According to HSE06, Zr_In in Zn2InPN4 in #31 (1 of 4 replaced) (remark: doubtful: the moment doesn't fit the electron count, so bands are partly filled on this k-mesh) has a calculated largest eigenvalue gap in the neighborhood of the Fermi level of 2.854 eV, a calculated energy gap between occupied and unoccupied states of 0.000 eV, a net spin magnetic moment per cell of 0.750 Bohr magnetons and a largest local magnetic moment (spin contribution) of 0.488 Bohr magnetons.
According to HSE06, Cu_Sn (4-fold site) in Mg3CdSn2O6 in #6 (1 of 4 replaced) has a calculated largest eigenvalue gap in the neighborhood of the Fermi level of 1.966 eV, a calculated energy gap between occupied and unoccupied states of 1.966 eV, a net spin magnetic moment per cell of 1 Bohr magnetons and a largest local magnetic moment (spin contribution) of 0.707 Bohr magnetons.